First-principles data

## VSiO3 (space group C2/c), (110) surface
PET-MAD, on structures that it relaxed and DFT didn't results
remark: on (110), with the saddle 0.18 eV below the gas
dissociative adsorption barrier of gas-phase N$_{2}$ (MLIP, on MLIP-relaxed structures): 0.00 eV